We ran r²SCAN+rVV10 with HSE06 band edges on Th on Ba's site in BaThBr6 in Pmma (remark: further charges may be stable) and found that its number of unpaired electrons (q = +2) is 0.00 and its number of unpaired electrons (q = +1) is 1.